[r2SCAN+rVV10 with HSE06 band edges] AcCl3 (P63/m), Sr on Ac's site (remark: further charges may be stable): ε(0/−) − Ev = 1.41 eV, Ec − ε(0/−) = 4.96 eV